First-principles data

At the optB88-vdW//rev-vdW-DF2 level, the reaction HI* → H* + I* on Rh(111) precovered with 7.0 Cl per nm² (1.01 nm² cell) (remark: the same calculation in rev-vdW-DF2 missed its lab check on clean surfaces' barriers; any barrier to entering the layer is left out) shows a transition-state level on the energy profile, with the gas-phase reactant as zero of -0.20 eV.

At the rev-vdW-DF2 level, the reaction MoH2(EtCp)2* → MoH2(cyclo[C(CH2CH2)CHCHCHCH])(EtCp)* + H* on Mo(110) precovered with 9.1 H per nm² (1.75 nm² cell) (remark: this method missed its lab check on clean surfaces' barriers) shows a transition-state level on the energy profile, with the gas-phase reactant as zero of -3.46 eV and a transition-state energy relative to that on the clean surface, both referenced to the gas phase of 0.61 eV.

According to rev-vdW-DF2, the surface reaction RuCl2(CO)3_ads → RuCl(CO)3_ads + Cl_ads on Ru(0001) with 7.9 × 10¹⁴ cm⁻² of preadsorbed NH (1.02 nm² cell) (remark: this method missed its lab check on clean surfaces' barriers; the barrier may be too high, as the path starts above the reactants' lowest state; the layer rearranges into a higher form than its reference, and a lower one may exist) has a transition-state level on the energy profile, with the gas-phase reactant as zero of -2.71 eV and a transition-state energy relative to that on the clean surface, both referenced to the gas phase of 2.09 eV.